V_O + 2H near the interface of a-Al$_2$O$_3$ on bixbyite In$_2$O$_3$(001), in bixbyite In$_2$O$_3$, 0.0 Å from interface 1 | hybrid DFT (HSE06) (remark: one site in one model; a metastable level; the passivant doesn't stay bonded at the defect; its depth differs with its charge; this method missed its lab check) | transition level above valence band of bixbyite In2O3 (+3/+2) 0.55 eV